When CuFe$_{4}$Rh$_{5}$ in P4/mmm, #123 is calculated with r2SCAN, the nearest-neighbour Fe–Rh distance is 2.52 Å and the nearest-neighbour Rh–Cu distance is 2.58 Å. We ran r2SCAN+U on BiNi2InO6 in R3 and found that its average electron effective mass is 0.32 m0. We ran HSE06 on AgCl$_{4}$K$_{2}$Na in Imma, #74 and found that its computed VBM–CBM gap is 4.61 eV. When BGe$_{3}$H$_{4}$NO$_{8}$ in P$\bar{1}$, #2 is calculated with r2SCAN, the modulus of rigidity (G) is 23.5 GPa, the E is 61.4 GPa, the Poisson's ratio (μ) is 0.31, the mass per unit volume is 3.44 g/cm^3, the bulk modulus is 46.2 GPa and the Ranganathan–Ostoja-Starzewski anisotropy index is 3.5. When InLa$_{3}$Ni in C2/m, #12 is calculated with r2SCAN, the real relative permittivity (n² − k²) at 633 nm is -3.4 and the absorptive part ε$_{2}$ of the complex permittivity for 633 nm light is 23. When Mg4In2Sn3 in P-1 is calculated with r2SCAN, the reflectance at 450 nm is 82 %, the reflectance at 550 nm is 82 %, the reflectance at 633 nm is 82 % and the reflectance at 650 nm is 82 %. We ran r2SCAN+U on CoNaO$_{6}$SmW in P2$_{1}$, #4 and found that its electron effective mass m$_{e}$* along the b direction is 3.9 m0 and its electron effective mass along a direction 13° from [100] is 13 m0. We ran r2SCAN+U on MnAsO$_{4}$·H$_{2}$O in C2/c, #15 and found that its largest spin magnetic moment in an atom-centered sphere is 3.34 Bohr magnetons and its altermagnetic stabilisation energy, min E$_{other}$ − min E$_{AM}$ is -2.4 meV per magnetic atom.